Simulation summary

## ordered Cd<sub>0.75</sub>Hg<sub>0.25</sub>Se<sub>0.25</sub>S<sub>0.75</sub> (P1)
HSE06 hybrid DFT results
cell volume per atom: 26.5 A^3/atom